{"formula": "AlO8ScTa2", "sg": "Imm2", "xc": "MS1", "mean electron mass [m_e]": 0.97}
{"formula": "MgPb3S2Se2", "sg": "Pmm2", "xc": "vdW-DF2", "mean electron mass [m_e]": 0.17}
{"formula": "LiSe2Y", "sg": "R3m", "xc": "TPSS", "mean electron mass [m_e]": 0.64}
{"formula": "HfTeH2", "sg": "R3m", "xc": "PBEsol", "remark": "doubtful: the gap is so narrow that the bands may be inverted", "mean electron mass [m_e]": 0.26}
{"formula": "Cd3MgSeTe3", "sg": "Pm", "xc": "r²SCAN", "mean electron mass [m_e]": 0.13}
{"formula": "Cd3S2Te2Zn", "sg": "P3m1", "xc": "r²SCAN", "mean electron mass [m_e]": 0.13}
{"formula": "BaClO", "sg": "C2/m", "xc": "rVV10", "remark": "doubtful", "mean electron mass [m_e]": 1.33}
{"formula": "Pb3S3TeZn", "sg": "Pm", "xc": "PBEsol", "mean electron mass [m_e]": 0.61}
{"formula": "BiF6Rb3", "sg": "R3", "xc": "PBEsol", "mean electron mass [m_e]": 1.56}
{"formula": "HfS4Sr2", "sg": "I4/mmm", "xc": "GLLB-SC", "mean electron mass [m_e]": 0.29}
{"formula": "InPtTa", "sg": "F-43m", "xc": "r²SCAN", "mean electron mass [m_e]": 0.23}
{"formula": "AuLiO2", "sg": "C2/m", "xc": "PBEsol+D3(BJ)", "mean electron mass [m_e]": 0.57}
{"formula": "HfMg6O8", "sg": "Fm-3m", "xc": "WC", "mean electron mass [m_e]": 0.35}
{"formula": "Au2ClCs3HRb", "sg": "Pm", "xc": "r²SCAN", "remark": "doubtful", "mean electron mass [m_e]": 0.58}
{"formula": "BiKSeTe", "sg": "R3m", "xc": "mBEEF", "mean electron mass [m_e]": 0.19}
{"formula": "Ag3InGa2O6", "sg": "C2/m", "xc": "r²SCAN+D4", "mean electron mass [m_e]": 0.33}
{"formula": "CaO4SnSr", "sg": "Pmc2_1", "xc": "HSE06", "mean electron mass [m_e]": 0.37}
{"formula": "BInN4Sc2", "sg": "Pm", "xc": "WC", "mean electron mass [m_e]": 0.20}
{"formula": "CdZrO3 (cadmium zirconate)", "sg": "Pnma", "xc": "r²SCAN-L", "mean electron mass [m_e]": 0.38}
{"formula": "Ba4Po3S", "sg": "Pm-3m", "xc": "PBEsol", "mean electron mass [m_e]": 0.35}
{"formula": "NbVMoO8", "sg": "Cm", "xc": "LDA", "mean electron mass [m_e]": 1.08}
{"formula": "YScO2S", "sg": "P4mm", "xc": "TASK", "remark": "doubtful", "mean electron mass [m_e]": 0.98}
{"formula": "Cd3ZnS3Se", "sg": "R3m", "xc": "GLLB-SC", "mean electron mass [m_e]": 0.15}
{"formula": "At3CsRb2", "sg": "P-3m1", "xc": "MS0", "mean electron mass [m_e]": 0.31}